Calculated properties

a-In–Ga–Zn–O with cation ratio In:Ga:Zn = 3:1:2, Zn atom (bonded to 5 O; to 6 O without the defect; 2.54 Å from the defect) at an O vacancy (charge +2; the missing O was bonded to 1 In and 3 Zn; nearest metals Zn at 2.2 Å, In at 2.3 Å, Zn at 2.5 Å, Zn at 2.5 Å and Zn at 3.4 Å) by LAK on r2SCAN geometries (remark: such values missed their lab check; a learned potential made the glass) → ⁶⁷Zn NQCC (C_Q) 28.1 MHz
Si(111) covered with hydrogen except at the reacting site, band of the Si-H stretch of SiH bonded to three Si (2 modes per cell) at the reacting site before the step SiH2Cl2(g) → SiHCl2* + H* (at two neighbouring top atoms (bare Si and bare Si)), slab model with a cell area of 1.2 nm² by PBEsol (remark: not checked against measurements) → surface-normal component of the infrared intensity per cell 21 km/mol
AlMe2(OiPr) adsorbed on bare C54-TiSi2(001), non-dissociative adsorption, θ = 0.64 nm⁻² by r2SCAN+rVV10 (remark: the thin slab distorts; the surface is metastable, as it has a lower form; a bond of the surface opens) → deformation energy of the substrate 0.67 eV, adsorbate strain energy (distortion/interaction analysis) 2.12 eV, interaction term of the adsorption energy, with adsorbate and surface in their deformed geometries -5.47 eV, Ec^nl contribution to E_ads -0.63 eV
CH₂CCHCCH* dissociation into CH₂CCHC* and CH* on the Ni/Si-terminated NiSi(111) surface by r2SCAN+rVV10//rev-vdW-DF2 (remark: the same calculation in rev-vdW-DF2 missed its lab check; the saddle has no imaginary mode on a rigid slab; a much lower path may exist) → activation energy from the adsorbed reactant 2.06 eV, apparent activation energy relative to the gas-phase reactant -2.81 eV
zinc-blende GeSi (space group F-43m), N on Ge's site, in the growth that favours it most, with chemical potentials relative to the elements of -2.23 eV for N and 0 eV for Ge by r2SCAN with HSE06 band edges (remark: not checked against measurements) → E_f(q = +1, EF = E_VBM) 3.93 eV, E_f(q = 0, EF = E_VBM) 3.92 eV, E_f(q = -1, EF = E_VBM) 4.75 eV, E_f(q = -3, EF = E_VBM) 7.39 eV, defect formation energy at mid-gap 3.92 eV
gas-phase dissociative ionization e⁻ + Te(NMe2)2 → Te(NMe2) + NMe2⁺ + 2 e⁻ by B2GP-PLYP-D3(BJ)//ωB97X-D3(BJ) (remark: not checked against measurements; a ground state's spin is unsure; the ion is taken intact, though it has a lower isomer) → thermochemical threshold Eth(0 K) 10.55 eV
O interstitial in amorphous In-Zn-O (In:Zn = 1:3), at a site where it relaxes in charge state 0 to a peroxide ion, with O–Zn bonds of 1.98, 2.04 and 2.42 Å on one O and 1.98 and 2.04 Å on the other by r2SCAN (remark: a learned potential made the glass; not checked against measurements, and a related check on crystals missed; the RPA puts such levels lower in energy; one site in one model) → transition level (0/-2) below Ec 0.20 eV
aqueous-phase scission of the tantalum–oxygen bond in TaO(OH)₂-OTaO(OH)₂ (a molecular model for Ta₂O₅) by the HF₂⁻ ion, 3 additional explicit water molecules, 1 M etchant, pathway in which the metal first binds the incoming group by LC-ωPBE-D3(BJ)/SMD//B3LYP-D4 (remark: this method missed its lab check; includes the metal's uptake of water; the metal may hold too few waters; forms with a further bridge, which can be much lower, were left out) → G(INT3) − G(separated reactants) at 25 °C with the bond intact and a new non-water group bound to the metal -130.3 kJ mol⁻¹, ΔG(separated reactants → product complex) at 25 °C -101.6 kJ mol⁻¹